Simulation summary

Crystal & System & Functional & Remark & Kinematic threshold energy E$_{th}$ of incident Xe ions for any lasting lattice damage [eV] & Minimum incident electron energy to transfer the threshold displacement energy (any surviving defect) [keV] \\
\hline
InGaZnO4 & recoiling O atom, layered, Ga/Zn-ordered structure, axes b < a < c, bonded to 1 Ga and 3 In, 182-atom cell at 0 K, kicked along [-0.93 1 -0.13], 51° from pointing at a bonded neighbour, on a line that passes 0.7 Å from the O atom 3.3 Å ahead & r2SCAN molecular dynamics & this method missed its lab check in oxides; may be off, as a trajectory didn't conserve energy well; from the kinematics of one head-on collision with a free atom & 50.9 & 128 \\